Calculated properties

r2SCAN-D4//ωB97X-D3(BJ) predicts that the gas-phase dissociative electron attachment e⁻ + FeCp(CO)2 → FeCp(CO)⁻ + CO (remark: not checked against measurements) has a thermochemical threshold at 0 K of 1.11 eV.
harmonic transition-state theory on optB88-vdW//rev-vdW-DF2 predicts that the transformation of surface-bound Ta(NH)I3 into surface-bound Ta(HI)NI2 on the nitrogen-terminated (10-11) face of epsilon-TaN (remark: the same calculation in rev-vdW-DF2 missed its lab check on barriers; only an estimate, as no saddle converged; a reactant or product has no intact minimum) has a base-10 logarithm of the reverse reaction rate constant in s⁻¹ at 300 °C of 12.0.
ωB97M-V//ωB97X-D3(BJ) predicts that ion-pair production in the gas phase (e + Ti(NH2)3 → Ti(NH2)2⁺ + NH2⁻ + e) (remark: not checked against measurements) has a thermochemical threshold at 0 K of 9.72 eV.
r2SCAN+rVV10 predicts that adsorbed Pd cluster of size n = 6 on Ta(110) (most stable three-dimensional or standing geometry) has a minimum Pd-Pd interatomic distance in the cluster of 2.61 Å, a shortest distance to a surface Ta atom of 2.52 Å, a cluster net charge from Bader analysis of -3.46 e, a μ_spin(cluster), Hirshfeld of 0.0 μB and an E_adh (vs. isolated cluster at its as-adsorbed geometry, positive if bound) of 20.51 eV.